BaSi6ON8 in #44 | r2SCAN meta-GGA | density ρ: 3.77 g/cm^3 | decomposition energy (negative if stable): -9 meV/atom | E_coh: 5.99 eV/atom